First-principles data

the reaction MoCp2Cl2* → MoCp2Cl* + Cl* on Mo(110) precovered with 24.0 B per nm² (1.75 nm² cell) was studied in r²SCAN+rVV10//rev-vdW-DF2 (remark: the same calculation in rev-vdW-DF2 missed its lab check on clean surfaces' barriers; the search may have missed a lower arrangement of the layer), where its activation barrier from the adsorbed reactant equals 0.38 eV and its energy of the transition state relative to the gas-phase reactant equals -1.74 eV.

Within optB88-vdW//rev-vdW-DF2, the reaction Ir(MeCp)(cod)* → Ir(cod)* + (MeCp)* on Ir(111) precovered with 7.4 O per nm² (1.61 nm² cell, cod: 1,5-cyclooctadiene) (remark: the same calculation in rev-vdW-DF2 missed its lab check on clean surfaces' barriers; includes a transfer of charge that depends on the cell, and is probably overstated; DFT didn't follow the whole path) is found to have an activation barrier from the adsorbed reactant of 1.34 eV.

the reaction Al(CH3CH(CH2)CH3)3I* → Al(CH3CH(CH2)CH3)2I* + CH3CH(CH2)CH3* on Al/Cu-terminated θ-CuAl2(101) was studied in RPBE//rev-vdW-DF2 (remark: an earlier saddle may be higher; only an estimate, as no saddle converged), where its activation barrier from the adsorbed reactant equals 0.47 eV.

the elementary step CH$_3$CH$_2$OH* → CH$_3$CHOH* + H* on the Ru(0001) surface precovered by 1.9 chd nm⁻² (1.59 nm² cell, chd: 1,3-cyclohexadiene) was studied in r²SCAN+rVV10//rev-vdW-DF2 (remark: the same calculation in rev-vdW-DF2 missed its lab check on clean surfaces' barriers), where its activation barrier from the adsorbed reactant equals 0.72 eV and its reverse activation barrier from the separately adsorbed products equals 1.02 eV.

Within optB88-vdW//rev-vdW-DF2, the reaction Rh(CH2CHCHCH2)(Cp)* → Rh(Cp)* + CH2CHCHCH2* on Rh(111) precovered with 1.9 (Cp) per nm² (simulation cell of 1.57 nm² in the surface plane) (remark: the same calculation in rev-vdW-DF2 missed its lab check on clean surfaces' barriers; an adsorbate's ring lies on the surface, and has nearly left its metal; an adsorbed state may be short-lived; the barrier may be too high, as the path starts above the reactants' lowest state; DFT didn't follow the whole path) is found to have an activation barrier from the adsorbed reactant of 1.31 eV.

Within RPBE//rev-vdW-DF2, HF dissociation (HF* → F* + H*) on Al$_3$Ti(110), Al terminated, at a F precoverage of 15.0 per nm² (simulation cell of 1.4 nm² in the surface plane) (remark: the surface itself rearranges; the layer rearranges into a lower form than its reference; the layer has a lower arrangement that the search missed; the barrier may be too high, as the path starts above the reactants' lowest state; counts from the reactant's rearranged layer; the top may be too high, as its layer is in a higher form than the reactant's; may include a further rebuilding of the surface; a lower path, on which other bonds change too, may exist; the saddle is mainly another motion than the bond's breaking) is found to have an activation barrier from the adsorbed reactant of 2.02 eV.

AlH$_2$(ads) → AlH(ads) + H(ads) on Al-terminated NiAl(100) was studied in rev-vdW-DF2 (remark: this method missed its lab check), where its activation barrier from the adsorbed reactant equals 0.29 eV.

Within RPBE//rev-vdW-DF2, the reaction Ni(CH2CHCH2)* → Ni* + CH2CHCH2* on Ni/Si-terminated NiSi(010) (axes b < a < c) (remark: only an estimate, as no saddle converged) is found to have an activation barrier from the adsorbed reactant of 0.65 eV.

RhCl(CO)* → RhCl* + CO* on the (110) face of RhAl, Al/Rh-terminated, with 4.0 Cl nm⁻² preadsorbed (simulation cell of 1.01 nm² in the surface plane) was studied in optB88-vdW//rev-vdW-DF2 (remark: the same calculation in rev-vdW-DF2 missed its lab check on clean surfaces' barriers; the layer rearranges into a higher form than its reference, and a lower one may exist; the barrier may be too high, as the path starts above the reactants' lowest state), where its activation barrier from the adsorbed reactant equals 1.07 eV.

the reaction Si2Cl6* → 2 SiCl3* on Si-terminated CoSi2(111) precovered with 3.4 acac per nm² (1.49 nm² cell, acac: acetylacetonate) was studied in optB88-vdW//rev-vdW-DF2 (remark: the same calculation in rev-vdW-DF2 missed its lab check on clean surfaces' barriers; the surface itself rearranges; the layer rearranges into a lower form than its reference; the layer has a lower arrangement that the search missed; counts from the reactant's rearranged layer; the top may be too high, as its layer is in a higher form than the reactant's; the barrier may be too low, as DFT didn't follow the whole path), where its activation barrier from the adsorbed reactant equals 0.95 eV.

Within optB88-vdW//rev-vdW-DF2, the decomposition of IrCl(CO)$_3$* to IrCl(CO)$_2$* + CO* on C$_2$H$_5$-covered Al/Ir-terminated IrAl(110) at 3.9 C$_2$H$_5$/nm² (simulation cell of 1.02 nm² in the surface plane) (remark: the same calculation in rev-vdW-DF2 missed its lab check on clean surfaces' barriers) is found to have an activation barrier from the adsorbed reactant of 0.32 eV and an energy of the transition state less that on the clean surface, both relative to the gas of 0.43 eV.

the reaction Ni(tmeda)* → Ni* + tmeda* on Si-terminated NiSi2(111) precovered with 15.6 Ni per nm² (1.15 nm² cell, tmeda: tetramethylethylenediamine) was studied in optB88-vdW//rev-vdW-DF2 (remark: the same calculation in rev-vdW-DF2 missed its lab check on clean surfaces' barriers; the barrier may be too high, as the path starts above the reactants' lowest state; the saddle has no imaginary mode on a rigid slab; the program warned about an electronic state), where its activation barrier from the adsorbed reactant equals 0.70 eV, its reverse activation barrier from the separately adsorbed products equals 0.73 eV and its energy of the transition state less that on the clean surface, both relative to the gas equals 0.54 eV.

the reaction H2* → 2 H* on Al-terminated RuAl(100) precovered with 3.7 N(CH3)2 per nm² (simulation cell of 1.07 nm² in the surface plane) was studied in r²SCAN+rVV10//rev-vdW-DF2 (remark: the same calculation in rev-vdW-DF2 missed its lab check on clean surfaces' barriers; the layer rearranges into a lower form than its reference; the layer has a lower arrangement that the search missed; counts from the reactant's rearranged layer), where its activation barrier from the adsorbed reactant equals 0.88 eV.

the reaction Hf(CH3)(NH3)Cp2* → Hf(NH3)Cp2* + CH3* on Hf/N-terminated HfN(100) was studied in r²SCAN+rVV10//rev-vdW-DF2 (remark: the same calculation in rev-vdW-DF2 missed its lab check; only an estimate, as no saddle converged), where its activation barrier from the adsorbed reactant equals 0.57 eV.

the reaction Al(C2H5)(Cp)* → Al(C2H5)* + (Cp)* on Al-terminated Ni2Al3(10-11) was studied in optB88-vdW//rev-vdW-DF2 (remark: the same calculation in rev-vdW-DF2 missed its lab check; an adsorbate's ring lies on the surface, and has nearly left its metal; the saddle has no imaginary mode on a rigid slab), where its activation barrier from the adsorbed reactant equals 0.00 eV.

Within RPBE//rev-vdW-DF2, the reaction Co(iPr-dad)2* → Co(CH3CH(CH3)NCHCNCH(CH3)CH3)(iPr-dad)* + H* on Co/Si-terminated CoSi(100) precovered with 2.6 CH3 per nm² (1.56 nm² cell, iPr-dad: 1,4-diisopropyl-1,4-diazabutadiene) (remark: the program warned about an electronic state; the reactant is unbound in this method, so this means little) is found to have an activation barrier from the adsorbed reactant of 0.57 eV.